{"compound": "reaction BBrI(g) → BBr(g) + I(g)", "method": "PBE0-D3(BJ)//ωB97X-D3(BJ)", "remark": "not checked against measurements", "bond strength (BDE, 0 K) [eV]": 2.31}
{"compound": "reaction SiHF2Cl(g) → SiHF2(g) + Cl(g)", "method": "CCSD(T)//ωB97X-D3(BJ)", "remark": "not checked against measurements", "bond strength (BDE, 0 K) [eV]": 5.02}
{"compound": "reaction ScH3(g) → ScH2(g) + H(g)", "method": "CCSD(T)//ωB97X-D3(BJ)", "remark": "not checked against measurements", "bond strength (BDE, 0 K) [eV]": 3.11}
{"compound": "the gas-phase dissociation Mg(NH2)(NEtMe) → Mg(NEtMe) + NH2", "method": "PBE0-D3(BJ)//ωB97X-D3(BJ)", "remark": "not checked against measurements", "bond strength (BDE, 0 K) [eV]": 3.40}
{"compound": "CuF + CuF fragmentation channel of gas-phase (CuF)2", "method": "B2GP-PLYP-D3(BJ)//ωB97X-D3(BJ)", "remark": "not checked against measurements", "bond strength (BDE, 0 K) [eV]": 1.91}
{"compound": "gas-phase dissociation NEtMe2 → CH3N(CH2)CH2CH3 + H", "system": "parent molecule: ethyldimethylamine", "method": "ωB97M-V//ωB97X-D3(BJ)", "remark": "not checked against measurements", "bond strength (BDE, 0 K) [eV]": 3.87}
{"compound": "the gas-phase dissociation TaCl2(OEt) → TaCl(OEt) + Cl", "method": "PBE0-D3(BJ)//ωB97X-D3(BJ)", "remark": "not checked against measurements; a ground state's spin is unsure", "bond strength (BDE, 0 K) [eV]": 4.76}
{"compound": "gas-phase dissociation GeCl2(NHMe2) → GeCl(NHMe2) + Cl", "method": "ωB97M-V//ωB97X-D3(BJ)", "remark": "not checked against measurements", "bond strength (BDE, 0 K) [eV]": 4.21}
{"compound": "gas-phase dissociation AlMe(NH3) → Al(NH3) + CH3", "method": "r2SCAN-D4//ωB97X-D3(BJ)", "remark": "not checked against measurements; a structure keeps a stray imaginary mode", "bond strength (BDE, 0 K) [eV]": 2.73}
{"compound": "gas-phase dissociation SMe → CH3 + S", "system": "parent molecule: methanethiyl radical", "method": "r2SCAN-D4//ωB97X-D3(BJ)", "remark": "not checked against measurements", "bond strength (BDE, 0 K) [eV]": 3.05}
{"compound": "gas-phase dissociation Hf(MeCp)Me(OMe) → HfMe(OMe) + MeCp", "method": "ωB97M-V//ωB97X-D3(BJ)", "remark": "not checked against measurements", "bond strength (BDE, 0 K) [eV]": 4.36}
{"compound": "the gas-phase dissociation Bi(NH2)2 → Bi(NH2) + NH2", "method": "PBE0-D3(BJ)//ωB97X-D3(BJ)", "remark": "not checked against measurements", "bond strength (BDE, 0 K) [eV]": 1.93}